BaSnO$_2$ (P4mm); DFT (LDA); formation enthalpy -2.18 eV/atom
Mg$_3$SeTe$_2$ (P3m1); PET-OMAD-S (machine-learned potential); formation enthalpy -0.94 eV/atom
HfZrSiGe (Pmm2); PET-OMat-S (machine-learned potential); formation enthalpy -0.53 eV/atom
LiAgCl2 (R-3m); DFT-PBE; formation enthalpy -1.12 eV/atom
WCo2Al (Fm-3m); DFT-PBE; formation enthalpy -0.18 eV/atom
MgZn5S6 (P3m1); DFT (LDA); formation enthalpy -0.99 eV/atom
YAlO$_3$ (yttrium monoaluminate) (R32); SevenNet-0 (machine-learned potential); formation enthalpy -3.13 eV/atom; vs expt.: YAlO3 (perovskite, Pnma): formation enthalpy = -1813.4 kJ/mol (298 K)
K$_2$GeBr$_6$ (P4/mnc); PBE+D3(BJ); formation enthalpy -1.32 eV/atom
Pb$_2$ZrNbO$_6$ (R3m); rSCAN (remark: doubtful: it includes the strain energy of another functional's geometry); formation enthalpy -2.44 eV/atom
GeSi9 (R3m); DFT-PBE; formation enthalpy 0.01 eV/atom
TaSbS$_5$ (Cmcm); DFT-PBEsol; formation enthalpy -0.04 eV/atom
In$_2$NSb (P3m1); SCAN (remark: doubtful: it includes the strain energy of another functional's geometry); formation enthalpy 0.26 eV/atom
Hf$_2$Ti$_4$C$_3$N$_3$ (Cm); DFT-PBEsol; formation enthalpy -1.44 eV/atom
W2MoGeSi5 (Cm); DFT (LDA) (remark: doubtful: it includes the strain energy of another functional's geometry); formation enthalpy -0.40 eV/atom
ScTaO$_4$ (scandium orthotantalate) (C2/c); revPBE (remark: doubtful: it includes the strain energy of another functional's geometry); formation enthalpy -2.92 eV/atom
K$_5$Cl$_3$Br$_2$ (Immm); DFT-PBE (remark: doubtful: it includes the strain energy of another functional's geometry); formation enthalpy -1.93 eV/atom
MgCdBr$_4$, sheet; SevenNet-l3i5 (machine-learned potential); formation enthalpy -1.28 eV/atom
Ba$_2$ZrTiO$_6$ (Pmm2), started as Pm; DFT-PBEsol; formation enthalpy -3.28 eV/atom
MoWO$_6$ (P4mm); DFT-PBEsol; formation enthalpy -2.10 eV/atom
CoCu$_2$Sn (P$\bar{6}$m2); DFT (LDA) (remark: not the ground state); formation enthalpy 0.46 eV/atom
MnCo2 (P-3m1); DFT-PBEsol; formation enthalpy 0.05 eV/atom
Cs$_2$InScBrCl$_5$ (I4mm); PET-OMat-S (machine-learned potential); formation enthalpy -1.98 eV/atom
AgSe$_3$ (P4/mmm); DFT (LDA); formation enthalpy 0.10 eV/atom
EuGa4Al8 (I4/mmm); PBE+U; formation enthalpy -0.04 eV/atom